| crystal | symmetry | case | functional | remark | result |
|---|---|---|---|---|---|
| GaInSSe2 | Cc | - | vdW-DF3-opt1 | - | formation energy per atom -0.6 eV per atom |
| Mg-Sc-Ti compound MgScTi | P3m1 | on the lattice of MgScZr | r²SCAN | without LO-TO splitting | maximum zone-center phonon frequency (no LO-TO splitting) 224 cm-1 |
| LuCo2Ge2 (lutetium cobalt germanide) | I4/mmm | - | PBEsol+SOC | - | calculated bandgap energy 0.0 eV |
| ordered CdS0.75Te0.25 | Cm | -1.5% uniaxial strain along [100] | r²SCAN | - | frequency of the lowest Γ-point optical mode (negative values denote imaginary frequencies) 30.66 cm-1 |